r²SCAN+rVV10 gives AgK$_2$RbO (P4/mmm) an energy above hull of 115 meV/atom, a cohesive energy of 2.35 eV/atom and a density of 3.12 g/cm³.
DFT (r2SCAN) predicts that L12 ZrIr3 (Pm-3m) has a plasma frequency of 6.12 eV, a rms Fermi velocity of 5.96 ×10⁵ m/s and a resistivity times mean free path of 8.32 ×10⁻¹⁶ Ω m².
DFT (r2SCAN) gives ScTlS$_2$ (R-3m) a formation energy of -1.59 eV/atom.
DFT (r2SCAN) predicts that Ba6PtCu (R-3) has an elastic constant (C15) of -0.6 GPa.